First-principles data

reaction Rh(EtCp)(cod)* → Rh(cyclo[CH2CH2CHCHCH2CHCHCH])(EtCp)* + H* on Rh(211), cod: 1,5-cyclooctadiene by harmonic transition-state theory on RPBE//rev-vdW-DF2 (remark: the barrier may be far too high, as the path may not begin at the reactant's lowest pose) → log10 of the backward rate constant in s⁻¹ (300 °C, per site at unit coverages) -4.1, log10 of the reaction probability per collision from the gas (300 °C) -16.3
Si2H6* dissociation to 2 SiH3* on Mo(110) pre-covered with 10.7 F atoms/nm², A = 1.12 nm² by harmonic transition-state theory on RPBE//rev-vdW-DF2 (remark: the layer rearranges into a higher form than its reference, and a lower one may exist; an adsorbed state may be short-lived; the layer has a lower arrangement that the search missed; only an estimate, as no saddle converged; further bonds break past the saddle) → log10 of the backward rate constant in s⁻¹ (300 °C, per site at unit coverages) -20.6
the reaction Ru(EtCp)(dmpd)* + H* → Ru(dmpd)* + EtCpH* on Ru(0001), EtCpH: 1-ethylcyclopentadiene, dmpd: 2,4-dimethylpentadienyl by harmonic transition-state theory on rev-vdW-DF2 (remark: this method missed its lab check on barriers; the path may rise further; only an estimate, as no saddle converged) → log10 of the backward rate constant in s⁻¹ (300 °C, per site at unit coverages) -9.1
Br loss from SiBr3I* to give SiBr2I* and Br* on the Si-terminated (10-11) facet of hexagonal-phase MoSi2 by harmonic transition-state theory on RPBE//rev-vdW-DF2 (remark: the surface itself rearranges) → log10 of the backward rate constant in s⁻¹ (300 °C, per site at unit coverages) 0.6, log10 of the reaction probability per collision from the gas (300 °C) -14.5